DFT results

| Crystal | Space group | Theory | Calculated band-gap energy [eV] |
|---|---|---|---|
| ZnCs4Ge3Cl12 | R3m | r2SCAN+rVV10 | 2.09 |
| BiTlO2 | Pmm2 | DFT-HSE06 | 1.74 |